First-principles data

LaIrPtSi2 in P4/nmm, (100)-oriented surface, 4.2 Å slab by DFT (PBEsol) -> DOS within ~0.2 eV of EF 0.862 states/eV per atom